{"compound": "wurtzite GaN", "space_group": "P63mc", "system": "Zn on Ga's site next to a vacancy of N, charge +1, spin 1/2, about Cs symmetry, nucleus: Zn with 3 N at 1.95 to 1.96 Å, part of the defect, 3.5 Å from the atom with the most spin", "method": "DD-PBE0 on HSE06 geometries", "remark": "this charge is never the stable one; the isotropic part lacks core polarization", "⁶⁷Zn isotropic hyperfine interaction A_iso [MHz]": -3.52, "Zn-67 anisotropic HFCC A_dip (A∥ = A_iso + 2A_dip) [MHz]": 3.37}
{"compound": "the reaction Al(C2H5)I2* → Al(C2H5)I* + I* on Al-terminated D023-ZrAl3(110)", "method": "RPBE//rev-vdW-DF2", "reaction barrier measured from the adsorbed reactant [eV]": 0.07, "transition-state energy relative to the gas-phase reactant [eV]": -1.04}
{"compound": "chlorine incorporated in place of oxygen in the amorphous InGaZnO₄ network", "system": "at E_F = E_CBM, against ½Cl₂ and ½O₂", "method": "DFT (r2SCAN)", "remark": "a learned potential made the glass; not checked against measurements", "standard deviation of the defect formation energy across sites (q = +1) [eV]": 0.70}
{"compound": "niobium in place of an titanium atom in amorphous Ti₃₈B₂₅N₃₇", "system": "unweighted average over sites", "method": "DFT (r2SCAN)", "remark": "a learned potential made the glass", "Nb Bader charge [e]": 1.61, "volume assigned to niobium by Bader partitioning of the charge density [Å³]": 12.7, "magnetic moment per Nb atom [μB]": 0, "shortest interatomic distance from Nb [Å]": 2.06}
{"compound": "antipolar Pbca phase of Hf₀.₅Zr₀.₅O₂ with 6.25% cation-site Sc and 3.12% anion-site H substitution", "system": "fully relaxed Hf₁₅Zr₁₅Sc₂O₆₂H₂ supercell, one special quasi-random structure", "method": "DFT-PBEsol", "remark": "not checked against measurements", "theoretical E_g (counting any defect levels) [eV]": 3.91}
{"compound": "amorphous In-Ga oxide (In:Ga = 1:5)", "system": "O atom (bonded to 3 Ga; 3.05 Å from the defect) at an O vacancy holding one H (charge -1; as H on metal; the missing O was bonded to 3 Ga; nearest metals Ga at 1.7 Å, Ga at 1.8 Å, Ga at 2.2 Å, In at 3.2 Å and Ga at 3.4 Å)", "method": "LAK on r2SCAN geometries", "remark": "such values missed their lab check; a learned potential made the glass; metals trap two of the electrons, and in HSE06 such forms are almost never as stable as charge +1", "nuclear quadrupole coupling constant C_Q of ¹⁷O [MHz]": 5.56}
{"compound": "boron arsenide (BAs)", "space_group": "F4̄3m", "system": "shear plane (111), shear direction [112̄], constant isotropic confining pressure 8 GPa, all other stresses relaxed, stress and strain zeroed after pressurization", "method": "DFT (r2SCAN)", "strain enthalpy at 1.4% shear strain [meV per atom]": 1.0, "strain enthalpy at 3.5% shear strain [meV per atom]": 6.3, "strain enthalpy at 7% shear strain [meV per atom]": 24.5, "strain enthalpy at 10.5% shear strain [meV per atom]": 53.4, "strain enthalpy at 14% shear strain [meV per atom]": 91.2, "strain enthalpy at 17.5% shear strain [meV per atom]": 135.6}
{"compound": "gaseous MoCp(NO)", "system": "name: (cyclopentadienyl)(nitrosyl)molybdenum", "method": "CCSD(T)//ωB97X-D3(BJ)", "remark": "not checked against measurements; a ground state's spin is unsure", "vertical ionization energy [eV]": 6.74, "adiabatic ionisation potential (AIP) [eV]": 6.48, "E(neutral) − E(anion) with both at the neutral equilibrium geometry [eV]": 1.23, "electron affinity E(optimized neutral) − E(optimized anion) [eV]": 1.46}
{"compound": "reaction MoCp2Cl2(g) + 2 CH3CH2OH(g) → Mo(s) + 2 CpH(g) + 2 CH3CHO(g) + 2 HCl(g)", "method": "rev-vdW-DF2", "remark": "this method missed its lab check, putting depositions too far uphill", "reaction energy (electronic) [eV]": 2.97, "Gibbs free energy change at 200 °C for gaseous reactants and products each at 1 bar [eV]": 0.17, "Gibbs free energy change at 300 °C for gaseous reactants and products each at 1 bar [eV]": -0.32, "Gibbs free energy change at 400 °C for gaseous reactants and products each at 1 bar [eV]": -0.80}
{"compound": "amorphous In-Ga-Zn oxide (In:Ga:Zn = 1:3:2)", "system": "O atom (bonded to 1 In and 2 Ga; 3.75 Å from the defect) at an O vacancy (charge +2; the missing O was bonded to 1 In and 2 Ga; nearest metals In at 2.2 Å, Ga at 2.4 Å, Ga at 2.8 Å, Ga at 2.9 Å and Zn at 3.0 Å)", "method": "LAK on r2SCAN geometries", "remark": "such values missed their lab check; a learned potential made the glass", "nuclear quadrupole coupling constant C_Q of ¹⁷O [MHz]": 5.08}
{"compound": "the reaction SiH3CH3* → CH3* + SiH3* on Si-terminated PtSi(011) (axes b < a < c) precovered with 6.3 Cl per nm²", "system": "1.58 nm² cell", "method": "r2SCAN+rVV10//rev-vdW-DF2", "remark": "not checked against measurements; the surface itself rearranges", "energy change of the surface reaction, each species adsorbed on its own [eV]": 0.43}
{"compound": "isolated Pt adatom on Al(110)", "method": "transition-state theory on PBEsol with r2SCAN+rVV10's prefactor", "remark": "the same calculation in r2SCAN+rVV10 missed its lab check on barriers; the adatom is metastable, as it's lower once it enters or rearranges the surface; the prefactor is assumed, and may be tenfold off", "surface exchange rate per path for the adatom at 25 °C [s⁻¹]": 14000, "surface exchange rate per path for the adatom at 100 °C [s⁻¹]": 610000, "surface exchange rate per path for the adatom at 250 °C [s⁻¹]": 4.5e+07, "surface exchange rate per path for the adatom at 400 °C [s⁻¹]": 4.9e+08}
{"compound": "isolated Ni(ads) at step B (triangular microfacet) of Rh(111)", "method": "DFT-PBEsol", "ΔE(terrace → step foot) [eV]": -0.835}
{"compound": "ordered ZnSe₀.₂₅S₀.₇₅", "space_group": "P4̄3m", "system": "interstitial titanium atom, atomically ordered alloy, each species in equilibrium with its pure elemental phase", "method": "r2SCAN with HSE06 band edges", "remark": "a lower state may be missing; not checked against measurements", "defect formation energy E^f for a mid-gap Fermi level [eV]": 1.27, "stable charge state q at midgap E_F [e]": 2}
{"compound": "palladium silicide (Pd₂Si)", "space_group": "P6̄2m", "system": "interstitial antimony atom", "method": "DFT (r2SCAN)", "remark": "not checked against measurements; a lower, disordered structure isn't counted", "solution energy of Sb relative to bulk Sb [eV]": 1.18}
{"compound": "Br-adsorbed Si(111) (θ = 1.3 Br/nm², clean starting surface: 2×2 with adatoms and rest atoms)", "system": "A = 1.53 nm² per surface cell", "method": "r2SCAN+rVV10", "remark": "this method missed its lab check on level shifts", "VBM of the upper half of the slab vs. vacuum [eV]": -4.82, "conduction band minimum of the slab's upper half relative to vacuum [eV]": -4.57}
{"compound": "a-InZnO (In:Zn = 5:1)", "system": "O atom (bonded to 3 In and 1 Zn; 3.03 Å from the defect) at an O vacancy (charge 0; the missing O was bonded to 1 In and 2 Zn; nearest metals Zn at 1.6 Å, Zn at 1.6 Å, In at 1.8 Å, In at 3.1 Å and In at 3.6 Å)", "method": "DFT (r2SCAN)", "remark": "not checked against measurements; a learned potential made the glass; with the core hole its sign may differ", "initial-state O 1s core-level shift (CLS) from the mean O binding energy in the defect-free film [eV]": 0.12, "initial-state ΔBE(O 1s) vs. the same atom without the defect [eV]": 0.00}
{"compound": "α-quartz SiO2", "space_group": "P3221", "system": "Ga on Si's site next to S on O's site, in its lowest form at each charge", "method": "DD-r2SCAN", "remark": "the supercell may bias an open shell's anisotropy; not checked against measurements", "strain derivative of the formation energy in charge state 0 under tensile biaxial strain in the (001) plane [meV/%]": -108, "lowest slope of formation energy vs. tensile strain among defect orientations, uniaxial stress along [100], charge 0 [meV/%]": -88, "strain derivative of the defect formation energy for uniaxial stress along [100] (tensile strain positive), charge state 0, maximum over defect orientations [meV/%]": -4}
{"compound": "[Ca(C₃H₂O₄)(OH)(H₂O)₅]- (solvent: water)", "system": "capped trigonal prismatic, singlet, ligand bound by 1 carboxyl O; ligand, in any protonation state: malonate", "method": "B3LYP-D4/C-PCM with 12 explicit outer waters", "average Ca–O bond distance for coordinated carboxy groups [Å]": 2.382, "average Ca–OH bond length [Å]": 2.325, "Ca–water bond distance (avg.) [Å]": 2.498, "count of donated hydrogen bonds to outer-sphere water": 6, "number of hydrogen bonds accepted from outer-sphere water molecules": 10}
{"compound": "iridium (Ir)", "space_group": "Fm3̄m", "system": "decohesion at a (111) layer of bismuth atoms substituting for iridium, Bi areal density 3.91 nm⁻², i.e. 1 per 4 in-plane primitive cells, uncharged cell, interlayer spacing 2.22 Å at the cut", "method": "r2SCAN+rVV10 on r2SCAN geometries", "remark": "not checked against measurements", "rigid ΔW_sep per Bi atom (doped minus pure crystal) [eV]": -2.22, "peak cohesive stress in unrelaxed cleavage, approximated by the stress at r2SCAN's peak-stress opening [GPa]": 32.7, "relative change in peak traction compared with the pure crystal, estimated at the r2SCAN peak opening [%]": -27.5}
{"compound": "clean monoclinic HfO₂(1̄11) surface", "system": "Si atom (bonded to 4 O, and to O of the surface) of intact adsorbed Si(OEt)4, adsorbed at a surface density of 0.76 × 10¹⁴ per cm²", "method": "r2SCAN+rVV10", "smallest bond length d(Si–O) [Å]": 1.68, "length of the longest silicon–oxygen bond [Å]": 1.75, "adsorbate–substrate bond distance d(Si–O) [Å]": 1.74, "Δz above the uppermost heavy atom of the adsorbate-free surface [Å]": 1.2}
{"compound": "(0001) surface of β-Si₃N₄ bearing 6.0 NH₂ and 6.0 NH per square nanometer", "system": "band of the symmetric Si-N stretch of NH bonded to two Si (mixed with the antisymmetric Si-O stretch of O bonded to C and Si; the lower in wavenumber of 2 such; one mode per cell) at the reacting site after the step N-H* + Si(nPr)(OMe)3 → N-Si(nPr)(OMe)2* + MeOH, A_cell = 1.5 nm²", "method": "r2SCAN+rVV10", "remark": "not checked against measurements; the product may have lower forms", "IR intensity per cell with the field normal to the surface [km/mol]": 9.6}
{"compound": "clean AlN(101̄0)", "system": "C atom (in C2H6N; bonded to 3 H and N; C-N 1.46 Å) of the adsorbed product of the step Ti(NMe2)4 → Ti(NMe2)3* + NMe2*, adsorbed at a surface density of 1.08 × 10¹⁴ per cm²", "method": "HSE06 ΔSCF on r2SCAN+rVV10 geometries", "remark": "not checked against measurements; the product may have lower forms", "carbon 1s core-level binding-energy shift relative to C bonded to 3 H and N in gaseous Ti[N(CH3)2]4, mean of 8 atoms of this kind [eV]": -0.95}
{"compound": "Mo(C₆H₆)₂/Mo₅Si₃(110) (Si-terminated)", "method": "detailed balance with unit sticking on rev-vdW-DF2", "remark": "this method missed its lab check on binding energies", "log₁₀ of the desorption rate coefficient in s⁻¹ at 200 °C": 5.8, "log₁₀ of the desorption rate coefficient in s⁻¹ at 300 °C": 7.6, "log₁₀ of the desorption rate coefficient in s⁻¹ at 400 °C": 8.8}